Computed values

Formula	Space group	Method	Remark	net magnetic moment μ [μ_B/atom]
Al$_{2}$UO$_{6}$	P-31m	r2SCANh	-	0.00
tetragonal lithium indium oxide	-	r2SCAN+rVV10	-	0.00
PdPb$_{2}$	I4/mcm	DFT (r2SCAN)	-	0.00
ZrRu$_{2}$	Fd-3m	DFT (r2SCAN)	the magnetic order is undecided	0.00
LiTlBa$_{2}$Mg$_{4}$W$_{2}$O$_{8}$(PO$_{4}$)$_{4}$	C2	r2SCAN+rVV10	-	0.00
BiTe	P-3m1	DFT (r2SCAN)	-	0.00
P2O5	C2/c	DFT (r2SCAN)	-	0.00
lithium dihydrogen arsenate (LiH$_{2}$AsO$_{4}$)	C2	r2SCAN+D4	-	0.00